CH2N on Si-terminated Mo3Si(110) with 11.8 N atoms per nm² preadsorbed, A = 1.35 nm²
functional: rev-vdW-DF2
remark: the surface itself rearranges; the layer rearranges into a higher form than its reference, and a lower one may exist; the layer has a lower arrangement that the search missed; may include a further rebuilding of the surface
minimum adsorbate–surface N–Si distance: 1.72 angstrom
d_max(C-H) within the adsorbate: 1.11 angstrom
adsorbate C–N bond length: 1.27 angstrom

product complex of the gas-phase protolysis Ir(Me-amd)(CO)2 + HCOOH → Ir(HCOO)(CO)2 + HMe-amd, singlet; HMe-amd: N,N'-dimethylacetamidine, Me-amd: N,N'-dimethylacetamidinate
functional: PW6B95-D3(BJ)//ωB97X-D3(BJ)
remark: not checked against measurements
enthalpy minus the summed enthalpies of the isolated reactants, all at 298 K: -83.7 kJ mol⁻¹

amorphous indium-gallium oxide (1:5 In:Ga), O atom (bonded to 3 Ga at 1.81 to 1.90 Å), quenched, defect-free, sample ID 5
functional: HSE06 on r2SCAN geometries
remark: such values missed their lab check; a learned potential made the glass
nuclear quadrupole coupling constant C_Q of ¹⁷O: 6.07 MHz

PtAl2 (platinum dialuminide) [Fm-3m, cubic], isolated 1.88 nm thick (110) slab, 9-monolayer film, J ∥ [1-10], 300 K
functional: r2SCAN
remark: not checked against measurements
ballistic conductance per unit width at E − EF = -0.2 eV: 16.5 G₀/nm
ballistic conductance per unit width at E − EF = -0.1 eV: 16.2 G₀/nm
ballistic conductance per unit width at E − EF = +0.1 eV: 15.9 G₀/nm
ballistic conductance per unit width at E − EF = +0.2 eV: 17.3 G₀/nm

ordered AlSb0.125As0.875 [F-43m, cubic], tellurium at the arsenic position, ordered alloy, 24g site, 4 Al neighbours at a mean 2.47 Å
functional: DD-RSH-CAM
remark: a further charge may be stable; this method missed its lab check
maximum stable charge state, q_max: 1 e
lowest stable charge state: 0.00 e

intermediate in the aqueous oxidation of the Si-Si bond of Si(SiH3)F2-SiH3 (a cluster model of silicon) by H2O2, 6 further explicit waters, etchant at 1 mol/L, multistep oxidation; at this point: adduct
functional: ωB97M-V/SMD//B3LYP-D4
Wiberg bond index of the Si–Si bond to the leaving group: 0.89
net atomic charge of the silicon centre from intrinsic atomic orbitals: 1.18 e
leaving Si atom charge (IAO): 0.30 e
Si–O Wiberg index for the newly created bond: 0.47

aqueous cleavage of the Si-H bond of Si-H at a corner of a ten-atom cage cut from silicon and capped with H, as on a (111) face (a cluster model of silicon) by water (helped by H3PO4), 1 M etchant, 3 more waters treated explicitly, associative channel
functional: LC-ωPBE-D3(BJ)/SMD//B3LYP-D4
remark: this method missed its lab check; the change with temperature is unreliable
log10(k_Eyring/s⁻¹) per bond at 80 °C with 1 mol/L etchant: -12.9
log10(k_Eyring/s⁻¹) per bond at 160 °C with 1 mol/L etchant: -10.2

a-In–Ga–Zn–O with cation ratio In:Ga:Zn = 5:1:6, In atom (neighbours O at 2.01, 2.06, 2.11 and 2.16 Å; nearest metal Zn at 2.92 Å; 2.59 Å from the defect) at an O vacancy (charge +2; the missing O was bonded to 2 In and 1 Ga; nearest metals Ga at 1.8 Å, In at 2.4 Å, In at 2.6 Å, Zn at 3.2 Å and In at 3.5 Å)
functional: r2SCAN ΔSCF
remark: not checked against measurements; a learned potential made the glass; without the cell's charged background, about 0.2 eV higher per unit of positive charge
ΔBE(In 3d) relative to the In mean in the defect-free film: 0.65 eV

otherwise H-covered Si(110), reaction F* + H* → HF(g) (recombinative desorption) at two top atoms that face each other across a trough (Si-F and Ge-H), 1.25 nm² cell
functional: HSE06-D3(BJ)//r2SCAN+rVV10 with a CCSD(T) cluster correction
remark: r2SCAN+rVV10 missed its lab check on barriers; the saddle may be that of another motion
forward activation energy: 3.00 eV
reverse barrier from the adsorbed products: 0.00 eV

dissociation of adsorbed CH3CCH into adsorbed CH2CCH and H on Rh(100)
functional: r2SCAN+rVV10//rev-vdW-DF2
remark: the same calculation in rev-vdW-DF2 missed its lab check
activation energy (Ea) relative to the adsorbed reactant state: 0.50 eV
transition-state level on the energy profile, with the gas-phase reactant as zero: -3.12 eV

w-aluminum nitride, pair made of hydrogen in an interstitial position and oxygen at the nitrogen position, spin state with total moment 0 μB for defect charge +2 and 1 μB for defect charge +1, metastable form of the defect at charge +2
functional: DD-r2SCAN
remark: one charge is never the lowest (negative U); the pair isn't bound at some charges
mass-weighted atomic displacement between the relaxed +2 and +1 charge states: 1.94 amu^½ Å
max. atomic displacement, +2/+1: 1.02 angstrom

m-zirconia, pair made of niobium at the zirconium position and chlorine at the oxygen position, charge +1, spin 1/2, on the O site with 3 Zr at a mean 2.09 Å, about C1 symmetry, nucleus: Nb with 6 O at 2.03 to 2.20 Å and 1 Cl at 2.37 Å, part of the defect and with the most spin
functional: HSE06
remark: transition-metal guests' couplings missed their lab check; much of the isotropic part may be the PAW potential's error; the PAW potential put a test molecule's isotropic part far off; the orbital term is left out, and may be large
⁹³Nb isotropic hyperfine coupling constant: -249 MHz

low-density amorphous structure of InGaZnO4 at 5.24 grams per cubic centimetre, O atom (neighbours Ga at 1.85 Å (which has 4 O), Zn at 1.95 Å (4 O), In at 2.01 Å (5 O)), pristine, quenched model 6, 1 eV broadening, energies calibrated against the measured ZnO peak
functional: r2SCAN with a full core hole
remark: such values missed their lab check; a learned potential made the glass
onset energy of the oxygen K-edge NEXAFS spectrum at the 0.25 Mb level: 531.74 eV
O K-edge absorption centroid position in the 528–548 eV window: 538.58 eV
X-ray absorption peak energy Ep (O K edge, 1st of 3 peaks): 534.6 eV
O K-edge absorption peak energy (2nd of 3 peaks): 537.1 eV
energy of the 3rd of 3 peaks in the O K-edge XAS spectrum: 543.1 eV

silicon at the coincidence-site-lattice interface between copper (111) and tantalum-terminated rock-salt TaN(111), areal solute density 1/0.72 nm⁻², commensurate 13:9 surface cells, θ = 13.9°, ε(TaN) = -2.3%, -2.3%
functional: RPBE
remark: not checked against measurements; an idealized interface, with no sites tried inside the TaN; the partner has distorted
energy change on moving the solute from a substitutional site in bulk Cu to the most stable segregation site: -0.62 eV

a-In–Ga–Zn–O with cation ratio In:Ga:Zn = 4:1:1, O atom (bonded to 2 In, 1 Ga and 1 Zn; 3.52 Å from the defect) at an O vacancy (charge 0; the missing O was bonded to 2 In, 1 Ga and 1 Zn; nearest metals Zn at 1.7 Å, Ga at 2.0 Å, In at 2.4 Å, In at 2.6 Å and Ga at 3.2 Å)
functional: r2SCAN
remark: not checked against measurements; a learned potential made the glass; with the core hole its sign may differ
O 1s binding energy shift without final-state effects, relative to the O average in the defect-free film: 0.71 eV
initial-state oxygen 1s core-electron binding energy minus that of the same atom without the defect: 0.07 eV

outward migration of atomic sulfur at the silicon-terminated (10-12) surface of TaSi2, sulfur at 1.0 atoms/nm², resurfacing from the most favorable site at most 2.15 Å deep to the most favorable surface site
functional: rev-vdW-DF2 + harmonic transition-state theory
remark: not checked against measurements; a host atom moved far off its site; metastable, as a structure with a displaced host atom lies over 1 eV lower; a lower route may have been missed
decimal logarithm of the rate constant k in reciprocal seconds at 200 °C: 7.4
decimal logarithm of the rate constant k in reciprocal seconds at 300 °C: 8.3
decimal logarithm of the rate constant k in reciprocal seconds at 400 °C: 9.0

gaseous Co(Me-amd)(NH2NH), Me-amd: N,N'-dimethylacetamidinate
functional: ωB97X-D3(BJ)
remark: a ground state's spin is unsure
dipole moment μ: 1.72 D

single Na adatom on clean TaC(100)
functional: transition-state theory on RPBE with r2SCAN+rVV10's prefactor
remark: the same calculation in r2SCAN+rVV10 missed its lab check on barriers; the program warned about an electronic state; only a scale, as the barrier is under 3 kT
per-path rate constant for hopping in the lowest-barrier direction at 100 °C: 9.4e+10 s⁻¹
per-path rate constant for hopping in the lowest-barrier direction at 250 °C: 2e+11 s⁻¹
per-path rate constant for hopping in the lowest-barrier direction at 400 °C: 3e+11 s⁻¹

In-O bond breaking by acid hydrolysis (H3O⁺, aqueous) in the In(OH)F(H2O)-OIn(OH)2(H2O) cluster model of In2O3, 3 extra explicit H2O, [etchant] = 1 M, hydrolysis pathway
functional: ωB97M-V/SMD//B3LYP-D4
remark: this method missed its lab check; the metal has fewer neighbors than in many solids, so may react far more easily than its film; the metal may hold too few waters; ωB97M-V's barriers on metals are below measured ones; forms with a further bridge, which can be much lower, were left out
largest free energy barrier at 25 °C measured from the reactants or any preceding minimum: 42.4 kJ mol⁻¹
log10(k_Eyring/s⁻¹) per bond at 25 °C with 1 mol/L etchant: 5.4

(2×1)-reconstructed Si(100) surface with one Si–OH and one Si–H per dimer, all Si–OH on the same side of the row, F atom (in F2Si; bonded to Si; one of 2 alike) of reacted SiF2 (turned into F2HOSi (with OH from the slab, on Si)), surface concentration Γ = 0.85 nm⁻²
functional: r2SCAN ΔSCF on r2SCAN+rVV10 geometries
remark: not checked against measurements; the surface is metastable, as it has a lower form; other products may be lower
F 1s binding energy shift relative to F bonded to Si in gas-phase SiF2: -2.47 eV
initial-state contribution to the F 1s core-level shift relative to F bonded to Si in gas-phase SiF2: -0.74 eV
final-state component ΔE_final of the F 1s shift from F bonded to Si in SiF2 gas: -1.73 eV

Br/Si(001)-(2×1), neutral Ga atom on Si's site, surface supercell of 2.36 nm²
functional: r2SCAN+rVV10
remark: this method missed its lab check
segregation energy from layer 9 to the surface layer, negative if favorable: -0.21 eV
E_seg, 9th → 2nd layer (negative if favorable): 0.00 eV
E_seg(9→3), inter-row site, negative = favourable: -0.14 eV
segregation energy from the ninth to the third atomic layer (under a dimer row), negative if favourable: 0.11 eV
layer-9-to-layer-4 segregation energy, inter-row position, negative values favour segregation: -0.10 eV
energy change on moving the atom from the ninth to the fourth layer, beneath a dimer row: 0.09 eV

HF-mediated Si–N bond cleavage in the SiF3-N(SiH3)2 cluster model of SiN_x in water, with 1 more explicit water and 1 M etchant, adduct-forming associative path
functional: LC-ωPBE-D3(BJ)/SMD//B3LYP-D4
remark: this method missed its lab check
G(reactant complex) − G(separated reactants) at 25 °C: 29.7 kJ mol⁻¹
Gibbs free energy of the first transition state (Si-F bond formation and H transfer) relative to the separated reactants at 25 °C: 39.5 kJ mol⁻¹
Gibbs free energy of the first intermediate (adduct) relative to the separated reactants at 25 °C: 33.0 kJ mol⁻¹
relative free energy of the second transition structure (H transfer) at 25 °C, with the sum of the isolated reactants set to zero: 63.5 kJ mol⁻¹
ΔG(separated reactants → adduct Int2) at 25 °C: -2.6 kJ mol⁻¹
relative Gibbs energy of the third transition state (Si-O bond formation, 25 °C, separated reactants = 0): 12.6 kJ mol⁻¹

GeO2/Ge(001) interface, O vacancy (charge 0; 1.5 Å into the amorphous GeO2 from the interface; nearest its centre are Ge at 1.4 Å, Ge at 1.5 Å and O at 2.4 Å) in a stack
functional: PBEsol on HSE06 geometries
remark: atoms' shifts narrowly missed their lab check; one small model of the interface
initial-state Ge 2p binding energy shift due to the defect, for a single atom 1.4 Å from the defect centre: 0.02 eV
initial-state Ge 2p binding energy shift due to the defect, for a single atom 1.5 Å from the defect centre: 0.15 eV
initial-state O 1s binding energy shift due to the defect, for a single atom 2.4 Å from the defect centre: -0.08 eV
defect-induced O 1s XPS binding energy shift in the initial-state approximation for the one atom of the lower-valued of 2 types located 2.7 Å from the center of the defect: -0.19 eV
initial-state O 1s core-level shift (CLS) in binding energy due to the defect for a single atom at 2.7 Å from its centre (higher in value of 2 inequivalent sites there): -0.12 eV
initial-state O 1s binding energy shift due to the defect, for a single atom 2.9 Å from the defect centre: -0.09 eV

reaction Cu(P(CH3)3)(acac)* + O* → Cu(P(CH3)3)* + CH3C(O)2CHC(CH3)O* on Cu(111), acac: acetylacetonate
functional: r2SCAN+rVV10//rev-vdW-DF2
remark: this method puts whole depositions too far uphill
energy of reaction with all species adsorbed separately: 0.54 eV

diffusion of the pair of substitutional P and a vacancy on Si sites along the coincidence interface of tetragonal WSi2(110) with Ti-terminated TiN(111), commensurate 4:9 interface supercell, rotated 0.2°, TiN strained 1.2%/0.4%
functional: r2SCAN
remark: this method missed its lab check; an idealized interface
migration energy along [-111]: 2.71 eV
migration energy in the plane, orthogonal to [-111]: 2.71 eV
migration barrier along the easiest direction, referenced to bulk: 1.73 eV
migration barrier in the easiest direction minus the bulk's, plus the segregation energy: 0.47 eV

t-Hf0.25Zr0.75O2:Ca (P42/nmc) with 6.25% Ca on the cation sublattice and 3.12% charge-compensating V_O on the O sublattice, relaxed lattice parameters and positions (zero stress), one Zr23Hf7Ca2O62 SQS, no configurational averaging
functional: LDA
remark: not checked against measurements; the tetragonal cell is distorted, and is tetragonal only on average
calculated E_gap (counting any defect levels): 3.96 eV

gaseous SiH(CF3), name: hydrido(trifluoromethyl)silicon
functional: binary-encounter-Bethe (BEB) theory on G0W0 levels//ωB97X-D3(BJ)
remark: not checked against measurements
total ionisation cross section σ_ion for 12 eV electrons: 0.278 Å²
total ionisation cross section σ_ion for 15 eV electrons: 0.882 Å²
total ionisation cross section σ_ion for 20 eV electrons: 2.29 Å²
total ionisation cross section σ_ion for 30 eV electrons: 4.98 Å²
total ionisation cross section σ_ion for 50 eV electrons: 7.52 Å²
total ionisation cross section σ_ion for 70 eV electrons: 8.39 Å²

RuCl4 adsorbed on Ru/Si-terminated CsCl-type RuSi(110) precovered with 16.5 Ru per nm², 0.97 nm² cell
functional: RPBE//rev-vdW-DF2
remark: the same calculation in rev-vdW-DF2 missed its lab check on clean surfaces; the program warned about an electronic state; an adsorbed state may be short-lived; it may split as it lands
adsorption energy (negative values indicate binding): -4.91 eV
adsorption energy difference from the bare surface (positive if weaker): -2.58 eV

amorphous Si3N4 with 4.3 NH2/nm² and 4.3 NH/nm², band of the Hf-Cl stretch of Cl bonded to Hf (mixed with the Hf-N stretch of NH2 bonded to Hf and Si; one mode per cell) at the reacting site after the step N-H* + HfCl4 → N-HfCl3* + HCl, simulation cell of 1.2 nm²
functional: rev-vdW-DF2
remark: not checked against measurements; one small patch, and a learned potential made the glass; the product may have lower forms; less sure, as it couples to atoms that were held
absolute IR intensity A per cell (E-field perpendicular to the surface): 25 km/mol

La2Si2O7 in the amorphous state, reaction Si-O + H2 → Si-H + H-O of one molecule with one Si-O bond, breaking one 1.64 Å bond picked to give a low-energy product, where the target Si has 4 bonds to O and the outgoing O has 1 to Si and 2 to La, the breaking one meeting the others at 96° and 108°
functional: rev-vdW-DF2 on r2SCAN+rVV10 geometries
remark: not checked against measurements; a learned potential made the glass; other bonds change too; the search is unsure in glasses with a metal
pre-reactive complex energy relative to the separated reactants (free molecule and empty glass): 0.30 eV

Si vacancy near the SiO2/Si0.5Ge0.5(001) interface (Si0.5Ge0.5 strained to Si), 0.6 Å from interface 1 in a-SiO2, coordinated by 1 Ge, 2 O and 1 Si
functional: HISS
remark: one site in one model; its rebonding leaves an atom further out short of a bond; not converged with the cell's size; the same calculation in HSE06 missed its lab check
U_eff (q = -1): 0.74 eV

amorphous SiOₓ with x = 1.5 (modelled as Si44O66), reaction Si-O + HCl → Si-Cl + H-O of one molecule with one Si-O bond, at one 1.66 Å bond picked for a low transition state, with the attacked Si bonded to 3 O and 1 Si, and the leaving O to 2 Si at an angle of 121° to the bond
functional: r2SCAN on r2SCAN+rVV10 geometries
remark: barely checked against measurements; the glass is a bond-switching model; probably about 0.2 eV too low, to judge by coupled cluster on molecules; a higher saddle may lie on the way
transition-state energy relative to the gas-phase molecule and pristine glass: 0.71 eV
reaction barrier measured from the molecule's most stable state beside the bond: 0.52 eV